DFT results

trigonal KInW2O8 (space group P-3m1, trigonal), (10-12)-oriented surface / r²SCAN / surface formation energy 0.35 J/m2
orthorhombic PbSn2S5 (space group Pnma, orthorhombic) / r²SCAN+rVV10 / mh* along the heaviest direction 9.90 mₑ / density of states effective mass of holes mdh 1.12 mₑ / splitting between the top two valence bands at the VBM 0.02 eV / smallest energy separation to the next band among states near the valence band maximum 0.00 eV / splitting between the spin-up and spin-down valence band maxima 0.00 eV
GaGe2 (space group I41/amd), wavelength: 830, thickness: 10 / r²SCAN / minimum ħω_p over polarizations 3.61 eV / Ep,mid/Ep,max of the three principal plasma energies 1 / spectral reflectance at 830 nm 64 % / negative of the ratio of the real to the imaginary part of the permittivity at 830 nm 0.59 / CIELAB L* 61 / a* 12
cubic Li2NiGe3O8 (space group P4332, cubic) / r²SCAN+U (remark: the magnetic order is undecided) / highest magnetic moment on any atom 1.69 Bohr magnetons / volume magnetization μ0M 0.17 T / energy of the lowest non-ferromagnetic order relative to the ferromagnetic state 0.0 meV per magnetic atom
tetragonal Zn3Al2Si7Se4 (space group P-4m2, tetragonal) / HSE06 / HSE06 Fermi surface complexity factor for electrons 0.9 / smallest principal electron effective mass (HSE06) 0.21 mₑ / HSE06 electron effective mass along the heaviest direction 0.54 mₑ / min[E_CB2(k) − E_CB1(k)] for k near the CBM (HSE06) 0.05 eV / assured electron Fermi-surface complexity factor Nv*K* at the HSE06 level 0.9 / assured HSE06 electron DOS effective mass 0.25 mₑ
Ag3GeF7 (space group Cm) / r²SCAN / V/N 13.9 Å^3/atom
α-SrTa2O6 / G0W0@r²SCAN (with r²SCAN's spin-orbit coupling added) / calculated direct QP gap (G₀W₀+SOC) 5.26 eV / lowest direct bandgap relative to the fundamental bandgap (one-shot GW with spin-orbit interaction) 0.00 eV
hexagonal TiSb (space group P63/mmc, hexagonal) / r²SCAN / highest magnetic moment on any atom 0.57 Bohr magnetons / volume magnetization μ0M 0.00 T / modulus of the electron spin polarization P(EF) 0.00 % / energy of the lowest non-ferromagnetic order relative to the ferromagnetic state -8 meV per magnetic atom